HSE06//r²SCAN+rVV10 run on a rearranged form of bare monoclinic ZrO2(001), after replacing 5.6 O per nm² by 2 Cl each, 1.07 nm² cell (remark: a rebuilt layer, which a real surface needn't reach) finished: shift of the vacuum level from the unmodified surface (against the potential deep in the slab) = 0.83 eV
rev-vdW-DF2//r²SCAN+rVV10 run on amorphous Si₂N₂O surface carrying 1.7 NH₂, 3.4 OH and 3.4 NH per nm², with 5.1 HCl per nm² adsorbed, 1.18 nm² cell (remark: a rebuilt layer, which a real surface needn't reach; one patch of a glass that a learned potential made; the starting surface has a lower form) finished: shift of the vacuum level from the unmodified surface (against the potential deep in the slab) = 1.03 eV
rev-vdW-DF2//r²SCAN+rVV10 run on HBr-adsorbed rutile GeO₂(110) (surface density 8.4 HBr nm⁻², no preadsorbed species), 1.07 nm² cell (remark: a rebuilt layer, which a real surface needn't reach; sensitive to the slab's thickness) finished: shift of the vacuum level from the unmodified surface (against the potential deep in the slab) = -1.49 eV
HSE06//r²SCAN+rVV10 run on initially bare amorphous Al2O3, after replacing 0.9 O per nm² by S, 1.11 nm² cell (remark: one patch of a glass that a learned potential made) finished: shift of the vacuum level from the unmodified surface (against the potential deep in the slab) = 0.21 eV
HSE06//r²SCAN+rVV10 run on initially bare GaAs(110) surface at HBr coverage of 4.4 nm⁻², 1.35 nm² cell (remark: r2SCAN+rVV10 missed its lab check on level shifts) finished: shift of the vacuum level from the unmodified surface (against the potential deep in the slab) = 0.99 eV
r²SCAN+rVV10 run on hydroxylated MgO(111), with 13.1 bridging OH per nm², after replacing 9.8 OH per nm² by Cl, 0.92 nm² cell (remark: a rebuilt layer, which a real surface needn't reach) finished: shift of the vacuum level from the unmodified surface (against the potential deep in the slab) = 3.32 eV
HSE06//r²SCAN+rVV10 run on Ge(111), with one H on each top Ge atom, after adsorbing 1.6 O per nm², 1.25 nm² cell (remark: r2SCAN+rVV10 missed its lab check on level shifts) finished: shift of the vacuum level from the unmodified surface (against the potential deep in the slab) = 0.18 eV
RPBE//r²SCAN+rVV10 run on α-cristobalite SiO₂(101) in reconstructed form, with surface NH₂, after F substitution of 1.2 NH₂ per nm², 1.63 nm² cell (remark: the surface is metastable, as it has a lower form) finished: shift of the vacuum level from the unmodified surface (against the potential deep in the slab) = 0.62 eV